Calculated properties

r²SCAN gives matlockite-type SmOCl an electron DOS effective mass of 0.52 m_e, an effective density of states at the conduction band edge at 300 K of 9.5e+18 cm^-3, a ΔE to next CB of 0.36 eV, a m_h of 2.0 m_e, a DOS effective mass m*_DOS (holes) of 7.9 m_e and a valence-band effective DOS at 300 K of 5.5e+20 cm^-3. r²SCAN predicts that AuNi2Fe (I4/mmm) has a real part of the dielectric function at 633 nm of -13 and a dielectric loss factor ε″ at 633 nm wavelength of 27.